Calculated properties

Within GGA-PBEsol, the TaNi4Al5(110) surface (P4/mmm) (film 8.0 angstroms in thickness) is found to have a calculated band gap E_g of 0.00 eV. Within HSE12s+SOC, a two-dimensional crystal of ordered In0.875Ga0.125Se (Cm) (1-layer) is found to have a calculated band gap E_g of 2.38 eV. Within r²SCAN, the Au(0001) surface (R-3m) (film 7.1 angstroms in thickness) is found to have a calculated band gap E_g of 0.00 eV. Measurements on bulk Au (phase not stated) find a band gap of 0 eV (a metal, no gap). Within HSE, RuIr5 (Cmmm) is found to have a calculated band gap E_g of 0.00 eV. A (100) film of Pt4Ni5 (about 8 Å thick ({110} on the underlying cubic axes), with Fe for the outermost Ni) was studied in HSE, where its calculated band gap E_g equals 0.00 eV. Within r²SCAN, the (10-11) surface of Mn3Ge (P63/mmc) (6.0 Å film) is found to have a calculated band gap E_g of 0.00 eV. In experiments on bulk Mn3Ge (phase not stated), the band gap is 0 eV (a metal, no gap). Within HSE, the In2AlAs3(110) surface (Cmc21) (film 8.2 angstroms in thickness) is found to have a calculated band gap E_g of 2.05 eV. Within GGA-PBEsol, the Mg2Cd3STe4(010) surface (Cm) (film 9.0 angstroms in thickness) is found to have a calculated band gap E_g of 1.85 eV.